Computed values

compound  space group  case  functional  result
tetragonal Ta5MoSi2 (tantalum molybdenum silicide)  P-4m2, no. 115  -  LDA  density of states N(E) averaged over approximately EF ± 0.2 eV 0.872 states/eV per atom
tetragonal La-Ru-Co-Ga compound La2Ru3CoGa4  P-4m2, no. 115  -  optB88-vdW  density of states N(E) averaged over approximately EF ± 0.2 eV 0.496 states/eV per atom
tetragonal CuHfN2 (copper hafnium nitride)  I4_1/amd, no. 141  -  TM  density of states N(E) averaged over approximately EF ± 0.2 eV 0.349 states/eV per atom
rhombohedral Bi3Se4 (bismuth selenide)  R-3m, no. 166  -  LDA  density of states N(E) averaged over approximately EF ± 0.2 eV 0.400 states/eV per atom
cubic Pd-Cd compound Pd7Cd  Fm-3m, no. 225  biaxial ε∥ = +2.4%, (110) plane  vdW-DF3-opt1  density of states N(E) averaged over approximately EF ± 0.2 eV 1.455 states/eV per atom; E_strained − E_unstrained 13.30 meV/atom; ⟨σ∥⟩ (tension positive) 6.138 GPa
orthorhombic Hf-Mo compound HfMo5  Cmmm, no. 65  -  AM05  density of states N(E) averaged over approximately EF ± 0.2 eV 0.463 states/eV per atom
rhombohedral GaBiC (gallium bismuth carbide)  R-3m, no. 166  using the GaBiO cell parameters  LDA  density of states N(E) averaged over approximately EF ± 0.2 eV 0.491 states/eV per atom
rhombohedral Pd2S3 (palladium sulfide)  R-3, no. 148  -  r²SCAN  density of states N(E) averaged over approximately EF ± 0.2 eV 0.371 states/eV per atom